First-principles data

r2SCAN+rVV10 predicts that a C atom (in C2H2; bonded to H and C, and to Si of the surface) of reacted C2H2 (inserted into a surface Si-O bond) on amorphous SiO2 with 4.1 OH per nm² (coverage 0.69 per nm²) (remark: one small patch, and a learned potential made the glass; the surface is metastable, as it has a lower form; other products may be lower) has a carbon–hydrogen bond length of 1.09 Å, a carbon–carbon bond length of 1.34 Å, a length of the C-Si bond to the substrate of 1.84 Å and a height z (z = 0 at the top heavy atom of the adsorbate-free surface) of -0.4 Å.